Calculated properties

Task: estimate the r2SCAN meta-GGA result for a neutral tin vacancy in ordered Sn0.125Ge0.125Si0.75 in No. 160 (cell size N_atoms = 32).
Answer: mean outward relaxation of the nearest neighbours around the defect -0.238 Å and greatest distance moved by any host atom 0.311 Å

Q: What does r2SCAN meta-GGA give for a neutral Bi vacancy (site 1 of 3) in PtBi2 in P31m (27-atom cell, Pt-rich)?
A: The defect formation enthalpy ΔHf is 0.85 eV.

Q: What does PBE+D3(BJ) give for the (11-20) surface of BeCdSSe in R3m (3.9 Å film)?
A: The E_vac − E_VBM is 6.20 eV.

Task: estimate the PET-OMAD-S+D3(BJ) (machine-learned potential) result for Mo2S2Se4W in No. 8.
Answer: minimum optical phonon frequency ω_min at the Γ point (imaginary modes negative) 97.83 cm^-1

Q: What does MACE-MPA-0 (machine-learned potential) give for a neutral carbon vacancy (next to 2 Nb and 4 Ta) in C3NbSiTa3 in No. 71 (32-atom supercell, elemental reference states)?
A: The defect formation enthalpy ΔHf is 0.76 eV.

Q: What does DFT-LDA give for a tantalum-for-titanium substitution (site 2 of 3) in C2SiTi in No. 156 (site fraction 1/9) (remark: doubtful: the moment doesn't fit the electron count, so bands are partly filled on this k-mesh)?
A: The total spin magnetic moment of the cell is 0.663 Bohr magnetons and the highest spin magnetic moment among all atomic sites is 0.112 Bohr magnetons.

Task: estimate the PET-OMat-S+D3(BJ) (machine-learned potential) result for Na3LiF4 in Pm-3m.
Answer: V/N 11.5 Å3/atom

Task: estimate the rev-vdW-DF2 result for a sheet of Ge2SSe in Pmc21 (3 layers).
Answer: cleavage energy Ecl 0.48 J/m²

Task: estimate the WC result for AgAl(001) in No. 141 (6.3 Å thick film) (remark: doubtful).
Answer: DOS near EF (about ±0.2 eV) 0.434 states/eV per atom

Task: estimate the r2SCAN meta-GGA result for a neutral Zr vacancy in ZrTi3O8 in Cm (48-atom cell, from the pure elements) (remark: doubtful: it includes the strain energy of another functional's geometry).
Answer: defect formation enthalpy ΔHf 15.00 eV

Q: What does DFT (PBE) give for rock-salt InN?
A: The DOS near EF (about ±0.4 eV) is 0.025 states/eV per atom.

Task: estimate the PET-MAD-S 1.6 (machine-learned potential) result for AsFeNa in No. 129.
Answer: V/N 17.3 Å3/atom

Q: What does r2SCAN meta-GGA give for ordered Al0.25In0.5Ga0.25As in No. 111?
A: The lattice parameter along the a axis is 5.875 Å, the c-axis length is 5.911 Å, the density is 5.095 g/cm^3, the avg. NN distance rNN is 2.514 Å and the mean separation ⟨d⟩ between arsenic and its 4 closest neighbors is 2.551 Å.

Task: estimate the DFT (PBE) result for the (110) surface of zinc-blende BP in F-43m (8.0 Å film).
Answer: CBM depth below vacuum 5.12 eV

Q: What does revTPSS give for Ge4O12SnTi in No. 5?
A: The hole conductivity effective mass (directional harmonic mean) is 2.394 m_e and the E_mix (ref. TiGe2O6 and SnGe2O6, both C2/c) is -2.007 meV per atom.

Task: estimate the DFT (PBEsol) result for NiO in No. 166.
Answer: lattice parameter along the a axis 2.923 Å and c-axis length 7.090 Å
Measurements on it find a = 4.18 Å (NaCl type, rhombohedrally distorted).